| crystal | symmetry | case | functional | remark | result |
|---|---|---|---|---|---|
| Cs2Mg2PBi | P4mm | - | PBEsol | doubtful | mean electronic relative permittivity 8.531; mean lattice thermal conductivity at 300 K 1.574 W/(m K); lattice thermal conductivity across the c axis at 300 K 2.093 W/(m K); lattice thermal conductivity along the c axis at 300 K 0.535 W/(m K); mean lattice thermal conductivity at 300 K with a single isotope of each element 1.582 W/(m K); long-wavelength refractive index (mean over directions) 2.921 |
| Ca2SiGeO6 | Fm-3m | - | LDA | - | mean electronic relative permittivity 4.020; long-wavelength refractive index (mean over directions) 2.005; birefringence (extraordinary less ordinary index) 0.000 |
| Cs2TiBr4Cl2 | I4/mmm | - | PBEsol | - | mean electronic relative permittivity 3.833; long-wavelength refractive index (mean over directions) 1.958 |
| strontium dioxide (SrO2) | Cmcm | +1% isotropic strain within the (001) plane | AM05 | - | mean electronic relative permittivity 2.789; long-wavelength refractive index (mean over directions) 1.670 |
| Rb2CaMgF6 | Fm-3m | - | AK13 | - | mean electronic relative permittivity 1.970; long-wavelength refractive index (mean over directions) 1.403; birefringence (extraordinary less ordinary index) 0.000 |
| CsRb3HFBr2 | Pm | - | r2SCAN+D3(BJ) | - | mean electronic relative permittivity 2.468; long-wavelength refractive index (mean over directions) 1.571 |
| Mg5CdHfO8 | Immm | - | r2SCAN | - | mean electronic relative permittivity 3.381; long-wavelength refractive index (mean over directions) 1.839 |
| MgAs2O6 | C2/m | at the lattice parameters of MgV2O6 | N12 | - | mean electronic relative permittivity 3.469; long-wavelength refractive index (mean over directions) 1.862 |
| Cs4SeS5 | Cm | - | r2SCAN+D4 | - | mean electronic relative permittivity 3.667; long-wavelength refractive index (mean over directions) 1.915 |
| Cs2NaAlBr6 | Fm-3m | - | r2SCAN | - | mean electronic relative permittivity 3.043; long-wavelength refractive index (mean over directions) 1.745; birefringence (extraordinary less ordinary index) 0.000 |
| Mg6Te5S | Pm | - | EV93 | - | mean electronic relative permittivity 4.932; long-wavelength refractive index (mean over directions) 2.221 |
| SrPbBr4 | P4/mmm | - | r2SCAN | - | mean electronic relative permittivity 4.035; long-wavelength refractive index (mean over directions) 2.009; birefringence (extraordinary less ordinary index) -0.043 |
| BaPbHf2O6 | Cm | - | PBEsol | - | mean electronic relative permittivity 4.853; long-wavelength refractive index (mean over directions) 2.203 |
| scheelite-type barium molybdate(VI) | - | - | r2SCAN | - | mean electronic relative permittivity 3.377; long-wavelength refractive index (mean over directions) 1.837; birefringence (extraordinary less ordinary index) -0.006 |
| YLu2TaO7 | Cmcm | - | r2SCAN | - | mean electronic relative permittivity 4.329; long-wavelength refractive index (mean over directions) 2.080 |
| CsBrF2 | Pnnm | at p = 2 GPa | r2SCAN+D4 | - | mean electronic relative permittivity 2.562; long-wavelength refractive index (mean over directions) 1.601 |